First-principles data

| Formula | Symmetry | System | Method | Remark | Result |
|---|---|---|---|---|---|
| freestanding ZrO₂ membrane with (101) faces and 8 cation layers, derived from the polar oIII polymorph (Pca2_1) | - | top and bottom surfaces each with 2 adsorbed H₂O per 37 Å² cell, polar direction c | one-shot HSE06 on r²SCAN+rVV10 orbitals and geometries | not checked against measurements; includes the effect of the field from its faces' net charge; it may have no barrier to the lower form; only metastable | excess energy per surface area (mean of both faces, relative to the crystal and free H2O at 0 K) 0.423 J/m²; energy relative to the bulk monoclinic (P21/c) phase and free H2O at 0 K 184.7 meV per cation |
| WSi₂(001)/Pca2_1-Hf₀.₅Zr₀.₅O₂(001)/WSi₂(001) junction in short circuit with Si termination of both electrodes | - | 8 cation planes thick, ordered alloy, tetragonal WSi2 strained to fit the film, abrupt single-domain model, polarization counted from cubic fluorite | PBEsol on r²SCAN+rVV10 geometries | not checked against measurements | out-of-plane electric field in the film (negative if it opposes the polarization) 3.2 MV/cm |
| the reaction CH2CHC* + O* → CHCHC* + OH* on Ir(111) | - | - | RPBE//rev-vdW-DF2 | - | activation barrier from the separately adsorbed reactants 1.46 eV |
| β-silicon nitride | P6₃/m | substitutional sodium on the silicon site, defects of charge -3 at 1 × 10²⁰ cm⁻³, no scattering by free electrons or holes | r²SCAN + T-matrix and Boltzmann transport | this method missed its lab check on dopants that give free carriers; this method makes the pure crystal's conductivity far too high | mean phonon-defect scattering rate from the mass change alone (2 THz) 0.0042 ns⁻¹; mean phonon-defect scattering rate from the mass change alone (3 THz) 0.028 ns⁻¹; mean phonon-defect scattering rate from the mass change alone (4 THz) 0.070 ns⁻¹; mean phonon-defect scattering rate from the mass change alone (6 THz) 0.45 ns⁻¹; mean phonon-defect scattering rate from the mass change alone (8 THz) 1.7 ns⁻¹; mean phonon-defect scattering rate from the mass change alone (12 THz) 2.5 ns⁻¹ |
| rutile stannic oxide | P4₂/mnm | substitutional aluminum on the tin site, charge +1, spin 1, about C1 symmetry, nucleus: Sn with 6 O at 2.06 to 2.09 Å, 3.68 Å from the atom with the most spin | PBEsol on HSE06 geometries | not a gapped ground state in this method | net spin on the atom (in its Voronoi cell) -0.002 electrons |
| CH₂C(O)O* dissociation into CH₂* and CO₂* on Mo(111) | - | - | rev-vdW-DF2 | not checked against measurements | reaction energy (each species adsorbed separately) 0.30 eV |
| substitutional defect Ge_Se in an unsupported 2H-MoSe₂ sheet one monolayer thick | - | - | dielectric-dependent range-separated hybrid r²SCAN | a charge is only barely stable | highest stable charge 1 e; lowest stable charge -2 e |
| AlN with dual cation substitution by Zn (4.17%) and V (2.08%) in the layered-hexagonal (h-BN-type) phase, layers held planar | - | fully relaxed Al₄₅Zn₂VN₄₈ supercell, one special quasi-random structure | DFT (LDA) | not checked against measurements | lattice constant a 3.279 Å; lattice constant c 4.133 Å |